{"compound": "amorphous SiO2 with 4.1 OH/nm²", "system": "TiCl4 adsorbed on a full inhibitor layer of acetic acid (bound by AcOH + OH* → C2H3O2* + H2O; 3.4 per nm²), less one molecule per cell,, A = 1.45 nm², P = 10 Pa", "method": "transition-state theory on optB88-vdW//r²SCAN+rVV10", "remark": "not checked against measurements; one patch of a glass that a learned potential made; the slab has a lower form; with estimated vibrations", "log10 θeq of the intact molecule at 250 °C, neglecting reactions": -4.4}
{"compound": "a-InGaZnO4 at a low density of 5.24 g/cm³", "system": "In atom (bonded to 5 O; 3.45 Å from the defect) at an O vacancy holding two H (charge +2; as one H on metal and a hydroxyl; the missing O was bonded to 2 In and 1 Ga; nearest metals Ga at 1.8 Å, In at 2.3 Å, In at 2.4 Å, Ga at 3.2 Å and In at 3.4 Å)", "method": "LAK on r²SCAN geometries", "remark": "such values missed their lab check, which had only other elements; a learned potential made the glass", "¹¹⁵In NMR quadrupolar coupling parameter C_Q [MHz]": 183}